Simulation summary

According to r2SCAN, near-interface Ge dangling bond (back bonds: 2 Ge, 1 O) in Al2O3 on Ge(001) (0.3 Å into the Ge from interface 2, the lower (001) face of Ge against Al2O3, total charge 0, reaction: Ge• + HF → Ge-F + H) (remark: one path at one site in one model; the released atom ends up bonded, not free; the start was held apart, and is no minimum; not checked against measurements) has a reaction energy ΔEr (EFS − EIS) of -0.22 eV.

According to PBE0-D3(BJ)//ωB97X-D3(BJ), the gas-phase dissociative ionization e⁻ + SiEtF2 → SiF2⁺ + C2H5 + 2 e⁻ (remark: not checked against measurements) has an Eth (thermochemical, 0 K) of 12.36 eV.

According to ωB97X-D3(BJ), gaseous Cu(CO) (name: carbonylcopper) has a Cu–C interatomic distance of 1.976 angstrom.

According to rev-vdW-DF2, an adlayer of Cp on Si-terminated ZrSi2(021) (axes c < a < b) (1.53 nm² cell) has a work function of the adsorbate-covered surface at 0.7 per nm² of 4.60 eV, a q_Bader per adsorbate (average, 0.7 nm⁻²) of -0.63 e, a work function of the adsorbate-covered surface at 1.3 per nm² of 4.33 eV, a q_Bader per adsorbate (average, 1.3 nm⁻²) of -0.65 e, a work function of the adsorbate-covered surface at 2.0 per nm² of 4.11 eV and a q_Bader per adsorbate (average, 2.0 nm⁻²) of -0.64 e.

According to r2SCAN+rVV10, Sb-doped wurtzite GaN with Sb on 16.7% of cation sites (fully relaxed, single Ga40Sb8N48 SQS, single domain) (remark: this method missed its lab check; the gap is narrow, which makes responses unsure) has a piezoelectric modulus d33 of 0.8 pm/V, a piezoelectric modulus d31 of -0.3 pm/V, a piezoelectric modulus d15 of -3.8 pm/V and an effective piezoelectric coefficient d33,f of a clamped film along c of 0.61 pm/V.

At the transition-state theory on HSE06-D3(BJ)//r2SCAN+rVV10 level, the ligand transfer F* + SiHCl(CH3)2 → Cl* + SiHF(CH3)2, which hands Cl to a top Al atom (originally bonded to 5 F) on amorphous AlF3 (lateral cell area of 1.39 nm²) (remark: r2SCAN+rVV10 missed its lab check on barriers; a higher saddle may lie on the way; one site of one small amorphous model; the barrier may be largely the molecule's release from another site) shows a log10 of the reaction rate per free site (s⁻¹) from the gas at 1 Torr and 250 °C of -3.1, a log10 of the reaction rate per free site (s⁻¹) from the gas at 1 Torr and 350 °C of -2.5, a log10 of the rate constant (s⁻¹) from the adsorbed state at 150 °C of -4.4, a log10 of the rate constant (s⁻¹) from the adsorbed state at 250 °C of -1.2 and a log10 of the rate constant (s⁻¹) from the adsorbed state at 350 °C of 1.0.

According to RPBE, Al(111) with Si on 1/4 of the lattice sites of the first layer (remark: the added element's arrangement is assumed) has an E_vac − EF of 3.98 eV.

According to r2SCAN, an In atom (bonded to 5 O; 2.83 Å from the defect) at an O vacancy (charge 0; the missing O was bonded to 3 In and 1 Zn; nearest metals In at 2.0 Å, In at 2.4 Å, Zn at 2.6 Å, In at 2.8 Å and Zn at 3.4 Å) in amorphous In-Zn-O with In:Zn = 1:1 (remark: such values missed their lab check, which had only other elements; a learned potential made the glass; the sign means little, as η is near 1) has a ¹¹⁵In quadrupolar coupling constant C_Q of 346 MHz and an EFG tensor asymmetry of 1.

At the ωB97M-V/SMD//B3LYP-D4 level, the third transition state for Si–Ge bond cleavage in Si(GeH3)2(OH)-GeH3 (SiGe cluster model) by HF in water (3 further explicit waters, etchant at 1 mol/L, associative path; at this point: 2 H transfers) shows a partial charge on the central Si from IAO population analysis of 1.18 e and a charge of the departing Ge atom in the intrinsic atomic orbital basis of -0.13 e.

At the r2SCAN+rVV10 level, the ligand transfer F* + Si(CH3)4 → CH3* + SiF(CH3)3, which hands CH3 to a top Y atom (originally bonded to 3 O and 3 F) on fluorinated bixbyite Y2O3(111), with 3.1 F per nm² (1.94 nm² cell) shows a ZPE(TS) − ZPE(adsorbed state) of -0.05 eV, a ZPE correction to the transition-state energy (vs. separated reactants) of -0.04 eV, a zero-point correction to the adsorption energy before reaction of 0.01 eV and a ΔZPE of reaction (separated reactants → separated products) of -0.06 eV.

According to LAK on r2SCAN geometries, an O atom (bonded to 1 In, 1 Ga and 2 Zn; 3.07 Å from the defect) at an O vacancy holding one H (charge -1; as H on metal; the missing O was bonded to 2 In, 1 Ga and 1 Zn; nearest metals Zn at 1.9 Å, Ga at 2.0 Å, In at 2.6 Å, In at 2.8 Å and Ga at 3.2 Å) in InGaZnO4 (amorphous, low density, 5.53 g/cm³) (remark: such values missed their lab check; a learned potential made the glass; metals trap two of the electrons, and in HSE06 such forms are almost never as stable as charge +1) has a ¹⁷O C_Q of -1.46 MHz.

According to r2SCAN + spin-orbit coupling, LaAl [Cmcm] (DFT structure at the r2SCAN level, a axis longest and c shortest) has a ⟨vF⟩ of 4.52 ×10⁵ m/s.

According to r2SCAN+rVV10 on rescaled rev-vdW-DF2 geometries, S_Al in CuAl2(001) (θ phase, Al termination, depth 4.7 Å) (sulfur relaxes away from the ideal site) (remark: the same calculation in rev-vdW-DF2 missed its lab check on pure metals) has a substitutional formation energy E_f (μ_S from gaseous H2S minus H2, μ_Al from bulk solid Al) of 0.71 eV.

According to r2SCAN, an O atom (bonded to 1 In and 3 Zn; 3.30 Å from the defect) at an O vacancy (charge +2; the missing O was bonded to 3 In and 1 Zn; nearest metals Zn at 1.7 Å, In at 2.6 Å, In at 2.7 Å, In at 2.8 Å and Zn at 3.2 Å) in amorphous In-Zn-O with In:Zn = 1:3 (remark: not checked against measurements; a learned potential made the glass; includes a lasting rearrangement of the glass; without the cell's charged background, about 0.2 eV higher per unit of positive charge; with the core hole its sign may differ) has an O 1s binding energy shift in the initial-state approximation, relative to the O mean in the pristine film of 0.38 eV and an initial-state O 1s core-level binding energy shift relative to the same atom in the defect-free structure of -0.22 eV.

According to r2SCAN+rVV10//rev-vdW-DF2, OH* → H* + O* on I-precovered Ru(0001) (5.9 I/nm²) (simulation cell of 1.02 nm² in the surface plane) (remark: the same calculation in rev-vdW-DF2 missed its lab check on clean surfaces' barriers) has an Ea from the adsorbed reactant of 1.31 eV, a reverse activation energy relative to the separately adsorbed products of 1.60 eV and a transition-state destabilisation relative to the clean surface, both energies referenced to the gas (positive = less stable) of 0.78 eV.

According to rev-vdW-DF2, AlHF2* → AlF2* + H* on Al/Ni-terminated NiAl(110) (remark: this method missed its lab check) has an Ea from the adsorbed reactant of 0.05 eV and a transition-state energy referenced to the vapor-phase reactant of -1.85 eV.

At the r2SCAN + Boltzmann transport with a constant mean free path level, La2Sn5 [Cmmm] (r2SCAN structure, axes a < c < b) (remark: this method missed its lab check; the bands' parts of the mean Hall coefficient nearly cancel, so unequal scattering could change even its sign; so anisotropic that a polycrystal's value can lie far from the mean) shows a 295 K Hall concentration (unsigned, from the mean Hall coefficient) of 1.31 ×10²² cm⁻³ and a Hall-effect mobility at 295 K per nm of carrier mean free path of 1.78 cm²/(V s).

According to r2SCAN+rVV10, a free-standing (110) film of 8 cation layers cut from monoclinic (P21/c) ZrO2 (with 2 H2O taken up on each face per 39 Å² cell) (remark: not checked against measurements; sensitive to the arrangement of H; the k-mesh can miss a band edge) has an E_vac − E_VBM averaged over both surfaces of 5.88 eV, an E_vac − E_CBM averaged over both faces of 1.61 eV and a calculated energy band gap (counting any surface states) of 4.27 eV.

At the RPBE//rev-vdW-DF2 level, Ir(CH2CHCH2)3* → Ir(CH2CHCH2)2(CH2CHCH)* + H* on Al/Ir-terminated IrAl(110) with 2.8 preadsorbed CH2CHCH2 per nm² (simulation cell of 1.79 nm² in the surface plane) shows a transition-state energy referenced to the vapor-phase reactant of 1.71 eV.

At the PBE0-D3(BJ)//ωB97X-D3(BJ) level, gas-phase dissociative attachment (e + Si(NH2) → NH2 + Si⁻) (remark: not checked against measurements) shows an Eth (thermochemical, 0 K) of 2.90 eV.

According to LDA, polar orthorhombic (Pca21) ZrO2 with S on 3.12% of the anion sites (fully relaxed (zero stress), Zr32O62S2 supercell, single ferroelectric domain, Voigt axes 1 ∥ long lattice vector and 3 ∥ P counted from fluorite) (remark: not checked against measurements) has an elastic constant C44 of 75 GPa, an elastic constant C55 of 94 GPa and an elastic constant C66 of 127 GPa.

At the rev-vdW-DF2 level, loss of a C atom from CNH* to the Co(0001) surface, leaving NH* + C* shows a breaking C-N bond distance at the TS of 1.82 angstrom, an imaginary frequency of the transition state (magnitude, rigid slab) of 573 cm^-1, a q_ads(TS), net Bader charge of -1.04 e and a ΔZPE‡ (forward) of -0.01 eV.

At the BEEF-vdW on rev-vdW-DF2 geometries level, an ordered monolayer of the alkene C6H12 (Si-H* + R-CH=CH2 → Si-CH2CH2R*, R = butyl) on Si(111), with one H on each top Si atom (3.13 molecules per nm², 2 per cell) (remark: this kind of calculation missed its lab check; such changes were mostly too negative) shows a Φ_coated − Φ_uncoated (step in E_vac at zero band bending) of -0.60 eV.

According to ωB97X-V, the gas-phase transition state [MoCl5···Si(NH2)4]‡ leading to Mo(NHSi(NH2)3)Cl4 + HCl (doublet path; second reactant: a molecular model of an amino group; surface modeled: silicon nitride) (remark: another of the model's groups binds in the highest saddle, which may lie too low) has an imaginary frequency ν‡ (absolute value) of 136 cm^-1, a d(Mo–N) of the additional bond between the reactants of 2.34 angstrom, a Mayer bond order of the additional Mo–N bond between the two reactants of 0.48, a Σq_Hirshfeld (atoms of reactant 1) of -0.38 e and an α minus β electron population on the first reactant's atoms of 0.99.